Simulation summary

With harmonic transition-state theory on r2SCAN+rVV10//rev-vdW-DF2, we obtain for CH2C(CH)O(ads) → CH2C(C)O(ads) + H(ads) on the Ru(10-11) surface (remark: the same calculation in rev-vdW-DF2 missed its lab check on barriers) a log10 of the forward rate coefficient in s⁻¹ at 200 °C of 10.8, a log10 of the forward rate coefficient in s⁻¹ at 300 °C of 11.3, a log10 of the forward rate coefficient in s⁻¹ at 400 °C of 11.6 and a log10 of the reverse rate constant in s⁻¹ at 300 °C, per site at unit coverages of 4.7.
With harmonic transition-state theory on RPBE//rev-vdW-DF2, we obtain for MoO2I(ads) → MoOI(ads) + O(ads) on the Mo(110) surface (remark: a bond is so stretched that an adsorbate may be little more than its pieces; the saddle has no imaginary mode on a rigid slab; an earlier saddle may be higher) a log10 of the forward rate coefficient in s⁻¹ at 200 °C of 10.6, a log10 of the forward rate coefficient in s⁻¹ at 300 °C of 11.0 and a log10 of the forward rate coefficient in s⁻¹ at 400 °C of 11.3.